IrRu3 (space group Pm-3m) by rMS-RPBEl → volume 13.6 Å³ per atom
CrCu2ZnN (space group P4/mmm), -4.5% (001) biaxial strain by LDA → volume 10.1 Å³ per atom